Simulation summary

[ωB97M-V/SMD//B3LYP-D4] Si–N bond cleavage by F⁻ in the silicon nitride cluster model SiF3-NHSiH3 in aqueous solution, plus 6 explicit H2O, etchant conc. 1 M, proceeding associatively (remark: this method missed its lab check): G_rel of the 3rd intermediate (adduct, T = 25 °C, zero at isolated reactants) = -7.9 kJ mol⁻¹, free energy of the adduct INT4 relative to the isolated reactants at 25 °C = -67.3 kJ mol⁻¹, Gibbs energy change from the separated reactants to the fifth transition state (Si–N bond rupture) at 25 °C = -46.5 kJ mol⁻¹, G_rel of the product complex (25 °C, reference: infinitely separated reactants) = -56.3 kJ mol⁻¹
[r²SCAN+rVV10//rev-vdW-DF2] adsorbed Si2Cl6 → adsorbed SiCl2SiCl3 + adsorbed Cl on Ni/Si-terminated NiSi(111) bearing 1.3 iPr-amd ligands per nm², 1.54 nm² cell, iPr-amd: N,N'-diisopropylacetamidinate (remark: the same calculation in rev-vdW-DF2 missed its lab check on clean surfaces' barriers): transition-state energy relative to the adsorbed reactant = 0.61 eV, saddle-point energy with respect to the gaseous reactant = -0.03 eV
[RPBE on r²SCAN geometries] ScAl (Pm-3m), vacancy-mediated Pd diffusion, occupying the Al lattice site, associated with a missing Al atom (remark: not checked against measurements): vacancy–solute binding energy, positive for attraction = 0.17 eV
[DD-r²SCAN] anatase TiO2 (I41/amd), Al on Ti's site, net spin 1 μB at charge 0 and 0 μB at charge -1 (remark: the same atoms are lower as another defect; the host itself traps this carrier about as well): (0/−) CTL above the VBM = 0.98 eV, (0/−) CTL below the CBM = 2.99 eV
[r²SCAN+rVV10 + harmonic transition-state theory on rescaled r²SCAN geometries and vibrations] tungsten hemicarbide (P-31m), migration of the F interstitial, slowest direction, parallel to [001] (remark: not checked against measurements; most of the impurity would be trapped at vacancies, so a measured diffusivity would be lower; reaching this path from the most stable site may cost more): log10 of the diffusion coefficient in m²/s at 100 °C = -40.2, log10 of the diffusion coefficient in m²/s at 400 °C = -25.3, log10 of the diffusion coefficient in m²/s at 800 °C = -18.4, effective activation energy of diffusivity, −k_B d(ln D)/d(1/T), at 400 °C = 2.47 eV, base-10 logarithm of the Arrhenius prefactor for diffusion in m²/s at 400 °C = -6.9
[LC-ωPBE-D3(BJ)/SMD//B3LYP-D4] the aqueous cleavage of the Ge-Ge bond of GeH(GeH3)2-GeH3 (a cluster model of germanium) by HF2⁻ with NH4⁺, 3 further explicit waters, etchant at 1 mol/L, its parts already together, direct path with no adduct (remark: this method missed its lab check; the change with temperature is unreliable; rough, as its top isn't a saddle; ωB97M-V's barriers for Ge and SiGe are far above those from measured etch rates): log₁₀(k_TST/s⁻¹) per bond (80 °C, [preassociated etchant] = 1 M) = -14.3
[DFT (r2SCAN)] a-Ga-Zn-O (cation ratio Ga:Zn = 5:1), Ga atom (bonded to 4 O at 1.83 to 1.88 Å), no defects, quench #4 (remark: such values missed their lab check; a learned potential made the glass): ⁷¹Ga quadrupolar coupling constant C_Q = -14.4 MHz, electric field gradient asymmetry parameter = 0.65
[ωB97M-V/C-PCM//B3LYP-D4] aqueous-phase reaction in which HO2⁻ oxidizes the Ge-Ge bond of the germanium model cluster GeH2(GeH3)-GeH3, oxidation in a single concerted step, etchant 1 M, no additional explicit water (remark: this method missed its lab check; the change with temperature is unreliable; with so few waters the barrier may be far off; ωB97M-V's barriers for Ge and SiGe are far above those from measured etch rates): log10(k_Eyring/s⁻¹) per bond at 80 °C with 1 mol/L etchant = 3.7
[harmonic transition-state theory on rev-vdW-DF2] reaction Ru(cymene)(tmm)* → Ru(cyclo[C(C(CH3)2)CHCHC(CH3)CHCH])(tmm)* + H* on Ru(0001) precovered with 1.9 tmm per nm², 1.59 nm² cell, cymene: p-cymene, tmm: trimethylenemethane (remark: this method missed its lab check on clean surfaces' barriers; the barrier may be too high, as the path starts above the reactants' lowest state; any barrier to entering the layer is left out; may be too fast, as any rise to the separated fragments isn't counted): decadic logarithm of the reactive sticking coefficient at 300 °C in the absence of blocking by the layer = -4.7
[DFT (r2SCAN)] hafnon (hafnium(IV) silicate), oxygen divacancy (V_{O}–V_{O}), q = -2 (remark: such values missed their lab check; the frozen core may make Si's shifts 10 to 20% too large): initial-state Si 2p BE shift vs. pristine bulk (one atom at 2.0 Å from the defect center, lower-valued of 2 distinct environments there) = -1.36 eV, initial-state chemical shift of the silicon 2p binding energy, referenced to the perfect lattice, for the atom with the higher value of 2 distinct kinds lying 2.0 Å from the centre of the defect = -1.24 eV
[PBE0-D3(BJ)//ωB97X-D3(BJ)] gas-phase dissociation Ti(NHtBu)(OMe)3 → Ti(OMe)3 + NHtBu (remark: not checked against measurements): bond dissociation energy (BDE) at 0 K = 3.16 eV
[hybrid DFT (HSE06)] wurtzite gallium mononitride, S–vacancy defect pair (S_{N}–V_{N}), charge +1, spin 1/2, about C1 symmetry, nucleus: Ga with 3 N at 1.93 to 1.95 Å, with the most spin (remark: the isotropic part lacks core polarization): gallium-69 contact hyperfine constant = 638 MHz, anisotropic part (A∥ − a_iso)/2 of the ⁶⁹Ga hyperfine interaction = 35.3 MHz